First-principles data

At the revPBE level, the (010) surface of BaAu2PbO4 in C2/m, monoclinic (thickness t = 5.7 Å) shows a DOS near E_F (about ±0.2 eV) of 0.612 states/eV per atom.

According to DFT-PBEsol, the (010) surface of TiIrSi2 in Pmc21, orthorhombic (thickness t = 9.3 Å) has a DOS near E_F (about ±0.2 eV) of 0.696 states/eV per atom.

According to DFT-PBEsol, the (10-10) surface of NiAuSn2 in P-3m1 (10.8 Å film) has a DOS near E_F (about ±0.2 eV) of 0.610 states/eV per atom.

At the DFT-r2SCAN level, the (10-10) surface of W2Ta in P-3m1 (11.8 Å film) shows a DOS near E_F (about ±0.2 eV) of 0.641 states/eV per atom.